Computed values

Within LDA, Ti2WNi [Fm-3m] (+0.5% uniaxial strain along [001]) is found to have a calculated band gap of 0.00 eV. Within BEEF-vdW, S₃Sn₂ [C2/m] is found to have a density of states within about 0.2 eV of the Fermi level of 0.299 states/eV per atom. Within HSE06, zinc-blende BeS (under uniaxial strain of -1% in the [001] direction) is found to have a calculated smallest direct gap of 6.901 eV. Within MACE-MPA-0 (machine-learned potential), Au₄HfMgZn₂ [P4/mmm] is found to have a bulk modulus of 107 GPa.